| compound | space group | theory | λ_ep | experiment |
|---|---|---|---|---|
| TlInPb2 | R-3m | linear response in PBEsol | 0.98 | - |
| SrRh3Ga2 | P6/mmm | linear response in PBEsol | 0.67 | - |
| YAlC | Cmcm | linear response in PBEsol | 0.17 | - |
| tetragonal Cs2AgGeBr4Cl2 | I4/mmm, tetragonal | linear response in PBEsol | 0.71 | - |
| orthorhombic YC4 | Cmcm, orthorhombic | linear response in PBEsol | 0.36 | - |
| tetragonal ScRhGeH | P4/nmm, tetragonal | linear response in PBEsol | 0.47 | - |
| cubic BaPdP | P2_13, cubic | linear response in PBEsol | 0.26 | - |
| cubic ordered LiHg0.5Cd0.5 | Fm-3m, cubic | linear response in PBEsol | 0.52 | - |
| Na2AgSn | F-43m | linear response in PBEsol | 0.40 | - |
| rhombohedral CaTi4N5 | R-3m, rhombohedral | linear response in PBEsol | 0.65 | - |
| tetragonal Pd5AlI2 | I4/mmm, tetragonal | linear response in PBEsol | 0.19 | - |
| rock-salt LaTe | Fm-3m | linear response in PBEsol | 0.42 | - |
| tetragonal SrPt3P | I4mm, tetragonal | linear response in PBEsol | 0.73 | - |
| YSbTe | P4/nmm | linear response in PBEsol | 0.41 | - |
| cubic YThRh6H2 | Fm-3m, cubic | linear response in PBEsol | 0.38 | - |
| rhombohedral RaBaPt | R3m, rhombohedral | linear response in PBEsol | 0.13 | - |
| PdAsSe | P213 | linear response in PBEsol | 0.48 | - |
| cubic NaSrAg4 | F-43m, cubic | linear response in PBEsol | 0.26 | - |
| rhombohedral Li3B2 | R-3m, rhombohedral | linear response in r2SCAN | 0.44 | - |
| SrLaCu2Sb2 | P-3m1 | linear response in PBEsol | 0.29 | - |
| cubic LiScZrRu | F-43m, cubic | linear response in PBEsol | 0.42 | - |
| hexagonal DyPt2Be3 | P6/mmm, hexagonal | linear response in r2SCAN | 0.59 | - |
| trigonal Be | P-3m1, trigonal | linear response in r2SCAN | 0.12 | Be (P63/mmc): electron–phonon coupling constant = 0.24 (crystalline state) |
| tetragonal KCu2S2 | I4/mmm, tetragonal | linear response in PBEsol | 0.25 | - |